DFT results

According to r2SCAN, an O atom (bonded to 1 Ga and 2 Zn; 3.44 Å from the defect) at two interstitial H from a split H2 (charge 0; as one H on metal and a hydroxyl; the metals nearest to either H are Zn at 1.7 Å, Zn at 1.7 Å, Zn at 2.3 Å, Ga at 2.4 Å and Ga at 2.6 Å) in amorphous InGaZnO4 of low density (5.53 g/cm³) (remark: not checked against measurements; a learned potential made the glass; with the core hole its sign may differ) has an initial-state O 1s core-level shift (CLS) from the mean O binding energy in the defect-free film of -0.19 eV and an initial-state O 1s core-level binding energy shift relative to the same atom in the defect-free structure of 0.27 eV.

At the r²SCAN-D4//rev-vdW-DF2 level, solid Er(C5H4SiMe3)3 (C5H4SiMe3 has SMILES C[Si](C)(C)c1cc[cH-]c1) (molecular crystal, space group Pbca, 8 formula units per primitive cell, an ordered model of a disordered crystal) (remark: the same calculation in rev-vdW-DF2 missed its lab check on differences between like compounds) shows a static energy of sublimation ΔE_sub, phonons and molecular vibrations excluded of 132.3 kJ/mol, a Δ_subH at 298 K (approximated by static Δ_subE − 2RT) of 127.3 kJ/mol and a DFT-D4 dispersion term in the electronic sublimation energy of 96.5 kJ/mol.

At the HSE06 ΔSCF on r²SCAN+rVV10 geometries level, a surface In atom (bonded to 5 O, and to O of the adsorbate; 1.5 Å below the adsorbate-free surface's top heavy atom) beside reacted acetylacetone (enol) (split into C5H7O2 (on In) and H (on O)) on fluorinated bixbyite-type In₂O₃(111) with 3.4 F atoms/nm² in bridge sites (coverage 0.56 per nm²) (remark: its lab check passed, but had no case like this; its calibration, in a metal, may not carry over; other products may be lower) shows a BE(In 3d5/2) relative to E_vac of the surface prior to adsorption (single-line experimental calibration) of 450.46 eV.

At the LAK on r²SCAN geometries level, an O atom (bonded to 3 In at 2.05 to 2.11 Å) in amorphous 2:3:1 indium-gallium-zinc oxide (defect-free, quenched sample 7) (remark: such values missed their lab check; a learned potential made the glass) shows a C_Q(¹⁷O) of 3.78 MHz.

According to rev-vdW-DF2//r²SCAN+rVV10, the reaction B(C2H5)2* → BC2H5* + H* + C2H4(g) (β-hydride elimination; the group's β H atom goes to a surface Ge atom that is three or more bonds from its site) at the two atoms of one dimer (Ge-B(C2H5)2 and Ge-H) on otherwise clean silicon (001)-(2×1) surface whose top atomic layer is germanium (2.36 nm² cell) (remark: not checked against measurements; a spin crossing wasn't calculated; the saddle covers only part of the step) has a forward reaction barrier, E_a,fwd of 1.79 eV, a ΔE‡_rev (adsorbed products) of 0.19 eV and a maximum uphill energy along the full pathway through desorption, from any state to any later one of 2.29 eV.

According to r²SCAN on HSE06 geometries, Ir on Ge's site in rutile GeO2 in P42/mnm (charge 0, spin 1/2, about D2h symmetry, nucleus: Ge with 6 O at 1.88 to 1.91 Å, 3.44 Å from the atom with the most spin, mean of 4 alike) has an e²qQ/h of ⁷³Ge of 14.2 MHz and an integrated spin magnetization in the atom's Voronoi volume of 0.000 electrons.

At the PBEsol (partly with r²SCAN force constants) + T-matrix and Boltzmann transport level, the nitrogen monovacancy (V_N) in InN (charge +1, no free-carrier scattering, 1e20 defects/cm³, averaged over directions) (remark: the same calculation in r2SCAN missed its lab check on dopants that give free carriers; the defect's scattering is probably a little low; the host's gap nearly or wholly closes in this functional; a lower structure may have been missed; this charge state may not be the stable one) shows a lattice thermal conductivity at room temperature with a boundary scattering length of 20 nm of 8.86 W/m-K, a lattice thermal conductivity at room temperature with a boundary scattering length of 100 nm of 16.4 W/m-K and a lattice thermal conductivity at room temperature with a boundary scattering length of 1000 nm of 24.7 W/m-K.

At the r²SCAN+rVV10//rev-vdW-DF2 level, the reaction WOF4* + Si* → WOF3* + SiF* on Si-terminated tetragonal WSi2(112) precovered with 12.9 O per nm² (1.24 nm² cell) (remark: the same calculation in rev-vdW-DF2 missed its lab check on clean surfaces' barriers; the barrier may be too high, as the path starts above the reactants' lowest state; the surface itself rearranges; the layer rearranges into a higher form than its reference, and a lower one may exist; may include a further rebuilding of the surface; the clean surface was searched harder than the layer; it binds differently on the clean surface) shows a transition-state destabilisation relative to the clean surface, both energies referenced to the gas (positive = less stable) of 2.85 eV.

According to r2SCAN, a substitutional gold impurity at the gallium site in GaP (remark: the spin is unsure) has a number of unpaired electrons (q = 0) of 2, a number of unpaired electrons (q = -1) of 1, a number of unpaired electrons (q = -2) of 0.0, a local magnetic moment on the Au atom in charge state 0, within its PAW sphere of 0.31 μB and a local magnetic moment on the Au atom in charge state -1, within its PAW sphere of 0.17 μB.

According to rev-vdW-DF2//r²SCAN+rVV10, the reaction Zr* + 4 F* + 4 HBr(g) → Zr vacancy + ZrBr4(g) + 4 HF(g) at a top Zr atom (originally bonded to 6 F) on β-ZrF₄(1̄11) slab (1.80 nm² cell) (remark: r2SCAN+rVV10 missed its lab check on which materials etch) has a total reaction energy per atom removed of 2.87 eV.

According to r²SCAN-D4/SMD//B3LYP-D4, HF₂⁻-mediated Si–N bond breaking in the SiF₃-NHSiH₃ cluster model of silicon nitride in water (4 further explicit waters, etchant at 1 mol/L, associative path) (remark: this method missed its lab check; ωB97M-V's Si-N barriers are far below those from measured etch rates) has an effective activation Gibbs energy at 25 °C (maximum rise above the lowest preceding minimum, reactants included) of 27.8 kJ/mol and a log10(k_Eyring/s⁻¹) per bond at 25 °C with 1 mol/L etchant of 7.9.

According to r²SCAN+rVV10, the reaction Et* + H* → C2H6 (ligand's removal by adsorbed hydrogen; following C2H6 → Et* + H*) on clean W(110) (1.13 nm² cell) has a transition-state interatomic distance of the H–C bond made in the reaction of 1.51 Å, a length of the shortest of 3 scissile H–W bonds in the TS geometry of 2.16 Å, a length of the longest of 3 scissile H–W bonds in the TS geometry of 4.30 Å, a length of the shortest of 4 scissile C–W bonds in the TS geometry of 2.39 Å, a length of the longest of 4 scissile C–W bonds in the TS geometry of 3.86 Å and a lower bound on ν‡ (imaginary mode, absolute value) of 1089 cm^-1.